Calculations on TlTeF5 (space group Pnma) with r2SCAN+rVV10 yield an effective mass of electrons in the layer plane of 0.87 m0, a density of states effective mass for electrons of 2.3 m0, a conduction band effective density of states N<sub>c</sub> at 300 K of 8.6e+19 cm⁻³, an energy separation between the two lowest conduction bands of 0.00 eV, a hole effective mass of 2.8 m0 and an intralayer hole effective mass of 2.5 m0.
With r2SCAN+rVV10, we obtain for MnTiS<sub>4</sub> (space group P2/m) an effective mass of electrons in the layer plane of 0.70 m0, a density of states effective mass for electrons of 2.8 m0, a conduction band effective density of states N<sub>c</sub> at 300 K of 1.2e+20 cm⁻³, a spacing of the two lowest conduction bands in the spin channel of the CBM of 0.03 eV, a hole effective mass of 0.34 m0 and an intralayer hole effective mass of 0.23 m0.
With r2SCAN+rVV10, we obtain for KLiPbS<sub>2</sub> (space group C2/m) an effective mass of electrons in the layer plane of 0.29 m0, a density of states effective mass for electrons of 0.39 m0, a conduction band effective density of states N<sub>c</sub> at 300 K of 6e+18 cm⁻³, an energy separation between the two lowest conduction bands of 0.91 eV, a hole effective mass of 2.4 m0 and an intralayer hole effective mass of 2.8 m0.
Calculations on KH<sub>2</sub>At (space group P2<sub>1</sub>/m) with r2SCAN+rVV10 yield an effective mass of electrons in the layer plane of 0.36 m0, a density of states effective mass for electrons of 0.51 m0, a conduction band effective density of states N<sub>c</sub> at 300 K of 9.2e+18 cm⁻³, an energy separation between the two lowest conduction bands of 0.91 eV, a hole effective mass of 1.6 m0 and an intralayer hole effective mass of 1.1 m0.
With r2SCAN+rVV10, we obtain for TlTaOBr<sub>4</sub> (space group C2) an effective mass of electrons in the layer plane of 0.57 m0, a density of states effective mass for electrons of 2.6 m0, a conduction band effective density of states N<sub>c</sub> at 300 K of 1e+20 cm⁻³, an energy separation between the two lowest conduction bands of 2.31 eV, a hole effective mass of 0.67 m0 and an intralayer hole effective mass of 0.53 m0.
Calculations on LiSO<sub>3</sub>Cl (space group C2/m) with r2SCAN+rVV10 yield an effective mass of electrons in the layer plane of 2.9 m0, a density of states effective mass for electrons of 1.7 m0, a conduction band effective density of states N<sub>c</sub> at 300 K of 5.7e+19 cm⁻³, an energy separation between the two lowest conduction bands of 0.44 eV, a hole effective mass of 4.6 m0 and an intralayer hole effective mass of 4.6 m0.
Calculations on CaYbBr<sub>4</sub> (space group C2/m) with r2SCAN+rVV10 yield an effective mass of electrons in the layer plane of 0.58 m0, a density of states effective mass for electrons of 2.0 m0, a conduction band effective density of states N<sub>c</sub> at 300 K of 7.1e+19 cm⁻³, an energy separation between the two lowest conduction bands of 0.06 eV, an intralayer hole effective mass of 42 m0 and a valence band DOS mass of 39 m0.
Calculations on CeBr<sub>4</sub> (space group C2/m) with r2SCAN+rVV10 yield an effective mass of electrons in the layer plane of 43 m0, a density of states effective mass for electrons of 40 m0, a conduction band effective density of states N<sub>c</sub> at 300 K of 6.3e+21 cm⁻³, an energy separation between the two lowest conduction bands of 0.00 eV, a hole effective mass of 3.5 m0 and an intralayer hole effective mass of 3.0 m0.
With r2SCAN+rVV10, we obtain for Hg3(SeO4)(TeO3)2 (space group P21) an effective mass of electrons in the layer plane of 0.94 m0, a density of states effective mass for electrons of 1.1 m0, a conduction band effective density of states N<sub>c</sub> at 300 K of 3e+19 cm⁻³, an energy separation between the two lowest conduction bands of 0.53 eV, a hole effective mass of 6.6 m0 and an intralayer hole effective mass of 5.5 m0.
With r2SCAN+rVV10, we obtain for NpO<sub>2</sub>I (space group P2<sub>1</sub>/m) an effective mass of electrons in the layer plane of 3.4 m0, a density of states effective mass for electrons of 8.4 m0, a conduction band effective density of states N<sub>c</sub> at 300 K of 6.1e+20 cm⁻³, a spacing of the two lowest conduction bands in the spin channel of the CBM of 0.00 eV, a hole effective mass of 1.3 m0 and an intralayer hole effective mass of 0.87 m0.
Calculations on C<sub>9</sub>H<sub>10</sub>NO<sub>9</sub>Tb (space group P-1) with r2SCAN+rVV10 yield an effective mass of electrons in the layer plane of 31 m0, a density of states effective mass for electrons of 14 m0, a conduction band effective density of states N<sub>c</sub> at 300 K of 1.3e+21 cm⁻³, an energy separation between the two lowest conduction bands of 0.00 eV, a valence band DOS mass of 17 m0 and a 300 K effective density of valence-band states N<sub>V</sub> of 1.8e+21 cm⁻³.
Calculations on NiClF3 (space group P1) with r2SCAN+U+rVV10 yield an effective mass of electrons in the layer plane of 16 m0, a density of states effective mass for electrons of 12 m0, a conduction band effective density of states N<sub>c</sub> at 300 K of 1e+21 cm⁻³, a spacing of the two lowest conduction bands in the spin channel of the CBM of 0.72 eV, a hole effective mass of 11 m0 and an intralayer hole effective mass of 17 m0.
With r2SCAN+rVV10, we obtain for C<sub>9</sub>H<sub>4</sub>CoN<sub>2</sub>O<sub>4</sub> (space group P2<sub>1</sub>/c) an effective mass of electrons in the layer plane of 17 m0, a density of states effective mass for electrons of 10 m0, a conduction band effective density of states N<sub>c</sub> at 300 K of 8e+20 cm⁻³, a spacing of the two lowest conduction bands in the spin channel of the CBM of 0.00 eV, a hole effective mass of 30 m0 and an intralayer hole effective mass of 20 m0.
Calculations on SrHg<sub>2</sub>Br<sub>6</sub> (space group C2/m) with r2SCAN+rVV10 yield an effective mass of electrons in the layer plane of 0.26 m0, a density of states effective mass for electrons of 0.30 m0, a conduction band effective density of states N<sub>c</sub> at 300 K of 4.2e+18 cm⁻³, an energy separation between the two lowest conduction bands of 0.89 eV, a hole effective mass of 0.84 m0 and an intralayer hole effective mass of 0.65 m0.
With r2SCAN+rVV10, we obtain for Au<sub>2</sub>O(SeO<sub>3</sub>)<sub>2</sub> (space group Pba2) an effective mass of electrons in the layer plane of 0.85 m0, a density of states effective mass for electrons of 1.1 m0, a conduction band effective density of states N<sub>c</sub> at 300 K of 3e+19 cm⁻³, an energy separation between the two lowest conduction bands of 0.35 eV, a hole effective mass of 34 m0 and an intralayer hole effective mass of 32 m0.
Calculations on PdAu<sub>2</sub>F<sub>8</sub> (space group C2/m) with r2SCAN+rVV10 yield an effective mass of electrons in the layer plane of 0.52 m0, a density of states effective mass for electrons of 5.8 m0, a conduction band effective density of states N<sub>c</sub> at 300 K of 3.5e+20 cm⁻³, a spacing of the two lowest conduction bands in the spin channel of the CBM of 0.76 eV, a hole effective mass of 1.7 m0 and an intralayer hole effective mass of 1.2 m0.
With r2SCAN meta-GGA, we obtain for CuCN<sub>2</sub> (space group Cmcm) an effective mass of electrons in the layer plane of 0.52 m0, a density of states effective mass for electrons of 5.7 m0, a conduction band effective density of states N<sub>c</sub> at 300 K of 3.4e+20 cm⁻³, a spacing of the two lowest conduction bands in the spin channel of the CBM of 0.00 eV, a hole effective mass of 0.31 m0 and an intralayer hole effective mass of 0.20 m0.
Calculations on LaNCl3 (space group P-1) with r2SCAN+rVV10 yield an effective mass of electrons in the layer plane of 4.0 m0, a density of states effective mass for electrons of 6.2 m0, a conduction band effective density of states N<sub>c</sub> at 300 K of 3.8e+20 cm⁻³, an energy separation between the two lowest conduction bands of 0.17 eV, a hole effective mass of 19 m0 and an intralayer hole effective mass of 14 m0.
Calculations on Ba(OH)Br·4H2O (space group P-1) with r2SCAN+rVV10 yield an effective mass of electrons in the layer plane of 0.45 m0, a density of states effective mass for electrons of 0.49 m0, a conduction band effective density of states N<sub>c</sub> at 300 K of 8.5e+18 cm⁻³, an energy separation between the two lowest conduction bands of 1.79 eV, a hole effective mass of 7.3 m0 and an intralayer hole effective mass of 5.0 m0.
Calculations on HfNAt (space group Pmmn) with r2SCAN+rVV10 yield an effective mass of electrons in the layer plane of 0.28 m0, a density of states effective mass for electrons of 1.2 m0, a conduction band effective density of states N<sub>c</sub> at 300 K of 3.1e+19 cm⁻³, an energy separation between the two lowest conduction bands of 1.45 eV, a hole effective mass of 0.33 m0 and an intralayer hole effective mass of 0.24 m0.
With r2SCAN+rVV10, we obtain for PdSe2Cl2 (space group C2/m) an effective mass of electrons in the layer plane of 0.87 m0, a density of states effective mass for electrons of 4.6 m0, a conduction band effective density of states N<sub>c</sub> at 300 K of 2.5e+20 cm⁻³, an energy separation between the two lowest conduction bands of 0.42 eV, a hole effective mass of 0.37 m0 and an intralayer hole effective mass of 0.26 m0.
Calculations on C<sub>40</sub>H<sub>24</sub>N<sub>2</sub>Ni<sub>2</sub>O<sub>10</sub> (space group P-1) with r2SCAN+rVV10 yield an effective mass of electrons in the layer plane of 19 m0, a density of states effective mass for electrons of 13 m0, a conduction band effective density of states N<sub>c</sub> at 300 K of 1.2e+21 cm⁻³, a spacing of the two lowest conduction bands in the spin channel of the CBM of 0.02 eV, a valence band DOS mass of 18 m0 and a 300 K effective density of valence-band states N<sub>V</sub> of 2e+21 cm⁻³.
With r2SCAN+rVV10, we obtain for C12H20N12Na2NiO18 (space group P-1) an effective mass of electrons in the layer plane of 32 m0, a density of states effective mass for electrons of 14 m0, a conduction band effective density of states N<sub>c</sub> at 300 K of 1.4e+21 cm⁻³, an energy separation between the two lowest conduction bands of 1.07 eV, a valence band DOS mass of 24 m0 and a 300 K effective density of valence-band states N<sub>V</sub> of 2.9e+21 cm⁻³.
Calculations on Mn<sub>2</sub>BrF<sub>3</sub> (space group P-3m1) with r2SCAN+U+rVV10 yield an effective mass of electrons in the layer plane of 0.44 m0, a density of states effective mass for electrons of 0.27 m0, a conduction band effective density of states N<sub>c</sub> at 300 K of 3.6e+18 cm⁻³, a spacing of the two lowest conduction bands in the spin channel of the CBM of 2.60 eV, a ΔE from CBM to opposite-spin CBM of 0.58 eV and a hole effective mass of 3.8 m0.